We ran r2SCAN+rVV10 on tetragonal (P42/nmc) HfO2 with La on 12.5% of the cation sites and Nb on 12.5% of the cation sites (stress-free, one quasi-random Hf24La4Nb4O64 cell) (remark: the tetragonal cell is distorted, and is tetragonal only on average) and found that its density is 9.393 g/cm³ and its effective polar phonon frequency is 210 cm-1.
When wurtzite AlN co-doped with Zn (16.7% of cation sites) and Zr (16.7% of cation sites) (stress-free, one quasi-random Al32Zn8Zr8N48 cell) is calculated with r2SCAN+rVV10, the density is 4.245 g/cm³, the effective polar phonon frequency (perpendicular to c) is 582 cm-1 and the effective polar phonon frequency (along c) is 468 cm-1.
When monoclinic P21/c ZrO₂ with 3.12% cation-site Cd doping and 1.56% of O sites vacant for charge compensation (stress-free, one quasi-random Zr31CdO63 cell) is calculated with r2SCAN+rVV10, the density is 5.825 g/cm³ and the effective polar phonon frequency is 346 cm-1.
When t-HfO₂:Gd (P42/nmc) with 6.25% Gd on the cation sublattice and 1.56% charge-compensating V_O on the O sublattice (clamped to the polar phase's (001) plane at -1% biaxial strain, in its own lowest orientation, one quasi-random Hf30Gd2O63 cell) is calculated with r2SCAN+rVV10 (remark: the tetragonal cell is distorted, and is tetragonal only on average; the atoms moved further after the cell was relaxed, which leaves some stress), the density is 10.486 g/cm³ and the effective polar phonon frequency is 212 cm-1.
When indium-doped wurtzite AlN (41.7% of cation sites) (stress-free, one quasi-random Al28In20N48 cell) is calculated with r2SCAN+rVV10, the density is 5.238 g/cm³, the effective polar phonon frequency (perpendicular to c) is 565 cm-1 and the effective polar phonon frequency (along c) is 533 cm-1.
We ran r2SCAN+rVV10 on the tetragonal P42/nmc phase of Hf₀.₅Zr₀.₅O₂ with La (6.25% of cation sites) and Sc (6.25% of cation sites), charge-balanced by vacancies on 3.12% of the O sublattice (stress-free, one quasi-random Hf14Zr14La2Sc2O62 cell) (remark: the tetragonal cell is distorted, and is tetragonal only on average) and found that its density is 7.895 g/cm³ and its effective polar phonon frequency is 244 cm-1.
When wurtzite Al0.67Sc0.33N with B on 2.08% of the cation sites (stress-free, one quasi-random Al31Sc16BN48 cell) is calculated with r2SCAN+rVV10, the density is 3.389 g/cm³, the effective polar phonon frequency (perpendicular to c) is 613 cm-1 and the effective polar phonon frequency (along c) is 480 cm-1.
When monoclinic P21/c Hf₀.₅Zr₀.₅O₂ doped with 37.5% Ti on the cation sites (stress-free, one quasi-random Ti12Hf10Zr10O64 cell) is calculated with r2SCAN+rVV10, the density is 6.811 g/cm³ and the effective polar phonon frequency is 327 cm-1.
When monoclinic (P21/c) Hf0.5Zr0.5O2 with Al on 18.8% of the cation sites and compensating vacancies on 4.69% of the O sites (stress-free, one quasi-random Hf13Zr13Al6O61 cell) is calculated with r2SCAN+rVV10, the density is 7.243 g/cm³ and the effective polar phonon frequency is 334 cm-1.
We ran r2SCAN+rVV10 on monoclinic (P21/c) ZrO2 with Ce on 9.38% of the cation sites (stress-free, one quasi-random Zr29Ce3O64 cell) and found that its density is 5.932 g/cm³ and its effective polar phonon frequency is 336 cm-1.
We ran r2SCAN+rVV10 on tetragonal (P42/nmc) ZrO2 with La on 12.5% of the cation sites, Ti on 6.25% of the cation sites and compensating vacancies on 3.12% of the O sites (stress-free, one quasi-random Zr26La4Ti2O62 cell) (remark: the tetragonal cell is distorted, and is tetragonal only on average) and found that its density is 6.012 g/cm³ and its effective polar phonon frequency is 242 cm-1.
When solid W(C11H11)(allyl)(CO)2 (C11H11 has SMILES Cc1ccc(C)[c-]2cccc12) (molecular crystal, space group P21/c, 4 formula units per primitive cell, hypothetical packing copied from the Mo analogue) is calculated with rev-vdW-DF2, the density is 2.057 g/cm³ and the lattice constant along the unique axis is 13.604 Å.
We ran GGA-PBEsol on antisite disorder in Al5W [P6322] (long-range order parameter -0.01, where 1 is ordered and 0 random) (remark: a cell changed shape, which a film might not allow) and found that its density is 5.68 g/cm³ and its volume change from the perfect crystal with as many sites (uncertain by 0.5 points or more) is 2.8 %.
We ran r2SCAN+rVV10 on polar orthorhombic (Pca21) HfO2 with Co on 6.25% of the cation sites and compensating vacancies on 3.12% of the O sites (stress-free, one quasi-random Hf30Co2O62 cell) and found that its density is 10.139 g/cm³ and its effective polar phonon frequency is 307 cm-1.
When Hf₀.₅Zr₀.₅O₂:Ca (Pca2₁, 6.25% cation-site substitution, 3.12% of O sites vacant for charge balance) ((111) film at 0% biaxial strain, one quasi-random Hf15Zr15Ca2O62 cell) is calculated with r2SCAN+rVV10, the density is 7.846 g/cm³ and the effective polar phonon frequency is 300 cm-1.
We ran GGA-PBEsol on Hf lattice sites left vacant at random in HfAl [#63] (6.2 per 100 lattice sites, or 12% of the Hf sites) and found that its density is 8.36 g/cm³ and its volume change from the perfect crystal with as many sites (uncertain by 0.5 points or more) is -1.6 %.